Within hybrid DFT (HSE06), the (11-20) surface of CaLaPTe (R3m) (19.5 Å film) is found to have an electron affinity (EA) of 3.03 eV.
Within hybrid DFT (HSE06), the orthorhombic perovskite ZnGeO$_{3}$(001) surface (5.0 Å thick) is found to have an electron affinity (EA) of 4.32 eV.
The (010) surface of K2S2O5 (P21/m) (9.2 Å film) was studied in DFT-PBEsol, where its electron affinity (EA) equals 2.69 eV.
the Ra$_{2}$GeO$_{4}$(001) surface (I4/mmm) (6.7 Å thick) was studied in r2SCAN-L, where its electron affinity (EA) equals 0.80 eV.
Within DFT (r2SCAN), the Ba$_{2}$NH(11-20) surface (P-3m1) (5.8 Å thick) is found to have an electron affinity (EA) of 1.07 eV.
Within HSE12s, an ultrathin sheet of InSiS$_{3}$ (P-31m) (2-layer) is found to have an electron affinity (EA) of 4.23 eV.
the Ga$_{4}$InAs$_{4}$Sb(010) surface (Cm) (4.1 Å thick) was studied in DFT-PBEsol, where its electron affinity (EA) equals 3.77 eV.
Within HSE06+D3, an ultrathin sheet of RuSe$_{2}$ (C2/m) (3-layer) is found to have an electron affinity (EA) of 4.27 eV.
the Ge$_{2}$Si$_{5}$(100) surface (C2/m) (H-capped slab of thickness 15.7 Å) was studied in MVS, where its electron affinity (EA) equals 3.65 eV.
Within r2SCAN+D3(BJ)-ATM, the ZnCu$_{2}$Sr$_{2}$O$_{2}$S$_{2}$(100) surface (I4/mmm) (7.9 Å thick) is found to have an electron affinity (EA) of 3.02 eV.
the La$_{3}$NTeSe(110) surface (P2$_{1}$/m) (3.8 Å thick) was studied in DFT (r2SCAN), where its electron affinity (EA) equals 2.56 eV.
the Ba$_{4}$SbTe$_{2}$Br(100) surface (I4/mmm) (6.9 Å thick) was studied in SCAN, where its electron affinity (EA) equals 2.19 eV.